{"formula": "TlBiSe₂ (thallium bismuth selenide)", "sg": "R3̄m", "xc": "strained cells' levels (r2SCAN, without spin-orbit coupling)", "electrons' deformation potential [eV]": 3.9}
{"formula": "BiRuTe", "sg": "P2₁/c", "case": "temperature: 600, bands: hse06, carriers: electrons, doping: 19", "xc": "strained cells' levels (r2SCAN, without spin-orbit coupling)", "electrons' deformation potential [eV]": 2.4}